Simulation summary

Formula; Space group; Case; measured; Theory; Remark; Result
WTaAs2; Pmm2; biaxially strained by -3.6% in the (100) plane; -; r²SCAN; -; lowest optical-branch frequency at the BZ center (negative for an imaginary mode) 74.23 cm-1
ZnCdSSe; Pmm2; -; -; GGA-PBEsol; -; lowest optical-branch frequency at the BZ center (negative for an imaginary mode) 59.57 cm-1
ordered Ga0.125Al0.875P; Pm; -; -; PET-MAD-S 1.6 (machine-learned potential); -; lowest optical-branch frequency at the BZ center (negative for an imaginary mode) 98.83 cm-1
β-indium monoselenide; -; -; -; r2SCAN+D4; -; lowest optical-branch frequency at the BZ center (negative for an imaginary mode) 15.89 cm-1
RuMo; P-6m2; -; -; PET-MAD-S 1.6 (machine-learned potential); -; lowest optical-branch frequency at the BZ center (negative for an imaginary mode) 117.0 cm-1
Al4PSbAs2; I-4; +0.8% biaxial strain in the (001) plane; -; GGA-PBEsol; -; lowest optical-branch frequency at the BZ center (negative for an imaginary mode) 88.62 cm-1
Fe3CrO6; R3; -; -; PET-OMat-S (machine-learned potential); -; lowest optical-branch frequency at the BZ center (negative for an imaginary mode) 177.1 cm-1
ordered Zn0.5Cd0.5O; P4/mmm; biaxially strained by +1.2% in the (100) plane; -; r²SCAN; -; lowest optical-branch frequency at the BZ center (negative for an imaginary mode) -126.8 cm-1
wurtzite boron nitride; -; -; BN (phase not stated): electronic permittivity = 4.5 (optical dielectric constant); GGA-PBEsol; -; "lowest optical-branch frequency at the BZ center (negative for an imaginary mode) 468.0 cm-1; orientationally averaged electronic relative permittivity ε_r,∞ 4.644"
NbTi2VSi8; Amm2; -; -; PET-OMAD-S (machine-learned potential); -; lowest optical-branch frequency at the BZ center (negative for an imaginary mode) 133.1 cm-1
ordered NiP0.5As0.5; P-6m2; biaxially strained by +1% in the (0001) plane; -; GGA-PBEsol; -; lowest optical-branch frequency at the BZ center (negative for an imaginary mode) 97.16 cm-1
ordered Ge0.75Si0.25; P-6m2; uniaxially strained by +1.5% along [0001]; -; Tersoff (force field); -; lowest optical-branch frequency at the BZ center (negative for an imaginary mode) 79.26 cm-1
KCdSb; P4/nmm; +1% biaxial strain in the (001) plane; -; GGA-PBEsol; -; lowest optical-branch frequency at the BZ center (negative for an imaginary mode) 38.38 cm-1
ordered Mg0.25Zn0.75S; P3m1; (0001)-plane biaxial strain: +1.5%, cell clamped out of plane; -; GGA-PBEsol; -; lowest optical-branch frequency at the BZ center (negative for an imaginary mode) 52.32 cm-1
iron monosilicide; P2_13; in the unit cell of RuSi; -; PET-OMat-S (machine-learned potential); -; lowest optical-branch frequency at the BZ center (negative for an imaginary mode) 155.6 cm-1
BeMgSe2; P6_3mc; -; -; PBEsol+D3(BJ); doubtful; lowest optical-branch frequency at the BZ center (negative for an imaginary mode) 35.14 cm-1